Formula & Space group & Case & Theory & Remark & κ_lat at 300 K with the defects modeled as pure mass disorder [W m⁻¹ K⁻¹] \\
\hline
4H-SiC & P63mc & substitutional sodium impurity at the silicon site, 4H phase, silicon k position, q = -3, 1×10²⁶ defects/m³, orientation-averaged, no scattering by free electrons or holes & HSE06 (partly with r2SCAN force constants) + T-matrix and Boltzmann transport & the same calculation in r2SCAN missed its lab check on dopants that give free carriers; from a small supercell, whose images affect the defect strongly & 459 \\